[Boltzmann equation in the hybrid HSE06] tetragonal ordered BeGe0.5Si0.5N2 (P-4m2), temperature: 300: average κL at 300 K (HSE06, BTE) = 144.39 W m⁻¹ K⁻¹, lowest principal lattice thermal conductivity (LTC) at 300 K from an HSE06 phonon BTE calculation = 56.09 W m⁻¹ K⁻¹, anisotropy factor κ_lat(max)/κ_lat(min) at T = 300 K from the BTE with the HSE06 hybrid functional = 3.36, average phonon broadening relative to mode frequency at 300 K from the BTE with the HSE06 hybrid functional = 0.20 %, fractional contribution of the wave-like channel to κph at T = 300 K (BTE, HSE06 force constants) = 0.00 %
[Boltzmann equation in the hybrid HSE06] trigonal CaBi3Ge3Sb5O24 (P3), temperature: 300: average κL at 300 K (HSE06, BTE) = 4.19 W m⁻¹ K⁻¹, smallest principal value of the lattice thermal conductivity tensor at 300 K (HSE06) = 2.15 W m⁻¹ K⁻¹, ratio of the largest to the smallest principal lattice thermal conductivity at 300 K calculated with the HSE06 hybrid functional = 2.4, mean phonon Γ/ω (HSE06, 300 K) = 1.4 %, fractional contribution of the wave-like channel to κph at T = 300 K (BTE, HSE06 force constants) = 10.89 %
[Boltzmann equation in the hybrid HSE06] monoclinic Pt2SnO6 (Pm), temperature: 300: average κL at 300 K (HSE06, BTE) = 51.88 W m⁻¹ K⁻¹, smallest principal value of the lattice thermal conductivity tensor at 300 K (HSE06) = 6.87 W m⁻¹ K⁻¹, ratio of the largest to the smallest principal lattice thermal conductivity at 300 K calculated with the HSE06 hybrid functional = 16.8, mean phonon Γ/ω (HSE06, 300 K) = 0.4 %, fractional contribution of the wave-like channel to κph at T = 300 K (BTE, HSE06 force constants) = 0.39 %
[Boltzmann equation in the hybrid HSE06] β-VO(PO4) (Pnma), temperature: 300: average κL at 300 K (HSE06, BTE) = 4.16 W m⁻¹ K⁻¹, lowest principal lattice thermal conductivity (LTC) at 300 K from an HSE06 phonon BTE calculation = 2.07 W m⁻¹ K⁻¹, anisotropy factor κ_lat(max)/κ_lat(min) at T = 300 K from the BTE with the HSE06 hybrid functional = 3.80, average phonon broadening relative to mode frequency at 300 K from the BTE with the HSE06 hybrid functional = 1.95 %, fractional contribution of the wave-like channel to κph at T = 300 K (BTE, HSE06 force constants) = 10.58 %
[Boltzmann equation in the hybrid HSE06] orthorhombic CuSeO3 (Pnma), temperature: 300 (remark: without scattering by spins): average κL at 300 K (HSE06, BTE) = 2.81 W m⁻¹ K⁻¹, smallest principal value of the lattice thermal conductivity tensor at 300 K (HSE06) = 2.08 W m⁻¹ K⁻¹, ratio of the largest to the smallest principal lattice thermal conductivity at 300 K calculated with the HSE06 hybrid functional = 1.6
[Boltzmann equation in the hybrid HSE06] hexagonal BaMgPt2O6 (P63/mcm), temperature: 300: average κL at 300 K (HSE06, BTE) = 11.67 W m⁻¹ K⁻¹, smallest principal value of the lattice thermal conductivity tensor at 300 K (HSE06) = 2.87 W m⁻¹ K⁻¹, ratio of the largest to the smallest principal lattice thermal conductivity at 300 K calculated with the HSE06 hybrid functional = 5.6, mean phonon Γ/ω (HSE06, 300 K) = 1.0 %, fractional contribution of the wave-like channel to κph at T = 300 K (BTE, HSE06 force constants) = 1.78 %
[Boltzmann equation in the hybrid HSE06] AgB3O5 (Pna21), temperature: 300: average κL at 300 K (HSE06, BTE) = 1.53 W m⁻¹ K⁻¹, lowest principal lattice thermal conductivity (LTC) at 300 K from an HSE06 phonon BTE calculation = 1.14 W m⁻¹ K⁻¹, anisotropy factor κ_lat(max)/κ_lat(min) at T = 300 K from the BTE with the HSE06 hybrid functional = 1.85, average phonon broadening relative to mode frequency at 300 K from the BTE with the HSE06 hybrid functional = 3.40 %, fractional contribution of the wave-like channel to κph at T = 300 K (BTE, HSE06 force constants) = 29.01 %
[Boltzmann equation in the hybrid HSE06] orthorhombic NiTeO3 (Pnma), temperature: 300 (remark: without scattering by spins): average κL at 300 K (HSE06, BTE) = 4.03 W m⁻¹ K⁻¹, lowest principal lattice thermal conductivity (LTC) at 300 K from an HSE06 phonon BTE calculation = 3.80 W m⁻¹ K⁻¹, anisotropy factor κ_lat(max)/κ_lat(min) at T = 300 K from the BTE with the HSE06 hybrid functional = 1.14
[Boltzmann equation in the hybrid HSE06] orthorhombic LiBO2 (Pna21), temperature: 300: average κL at 300 K (HSE06, BTE) = 37.02 W m⁻¹ K⁻¹, lowest principal lattice thermal conductivity (LTC) at 300 K from an HSE06 phonon BTE calculation = 33.31 W m⁻¹ K⁻¹, anisotropy factor κ_lat(max)/κ_lat(min) at T = 300 K from the BTE with the HSE06 hybrid functional = 1.17, average phonon broadening relative to mode frequency at 300 K from the BTE with the HSE06 hybrid functional = 0.60 %, fractional contribution of the wave-like channel to κph at T = 300 K (BTE, HSE06 force constants) = 1.00 %
[Boltzmann equation in the hybrid HSE06] tetragonal SrV4O9 (P4/n), temperature: 300 (remark: without scattering by spins): average κL at 300 K (HSE06, BTE) = 6.16 W m⁻¹ K⁻¹, lowest principal lattice thermal conductivity (LTC) at 300 K from an HSE06 phonon BTE calculation = 2.94 W m⁻¹ K⁻¹, anisotropy factor κ_lat(max)/κ_lat(min) at T = 300 K from the BTE with the HSE06 hybrid functional = 2.64
[Boltzmann equation in the hybrid HSE06] monoclinic LuCu3In2O6 (C2/m), temperature: 300, grain: 50: average κL at 300 K (HSE06, BTE) = 22.04 W m⁻¹ K⁻¹, lowest principal lattice thermal conductivity (LTC) at 300 K from an HSE06 phonon BTE calculation = 16.66 W m⁻¹ K⁻¹, anisotropy factor κ_lat(max)/κ_lat(min) at T = 300 K from the BTE with the HSE06 hybrid functional = 1.89, average phonon broadening relative to mode frequency at 300 K from the BTE with the HSE06 hybrid functional = 1.30 %, fractional contribution of the wave-like channel to κph at T = 300 K (BTE, HSE06 force constants) = 1.00 %, average lattice thermal conductivity at 300 K for a grain size of 50 nm (HSE06) = 6.3 W m⁻¹ K⁻¹
[Boltzmann equation in the hybrid HSE06] K2AgGaAs2 (Ibam), temperature: 300: average κL at 300 K (HSE06, BTE) = 0.81 W m⁻¹ K⁻¹, lowest principal lattice thermal conductivity (LTC) at 300 K from an HSE06 phonon BTE calculation = 0.57 W m⁻¹ K⁻¹, anisotropy factor κ_lat(max)/κ_lat(min) at T = 300 K from the BTE with the HSE06 hybrid functional = 1.89, average phonon broadening relative to mode frequency at 300 K from the BTE with the HSE06 hybrid functional = 5.60 %, fractional contribution of the wave-like channel to κph at T = 300 K (BTE, HSE06 force constants) = 18.00 %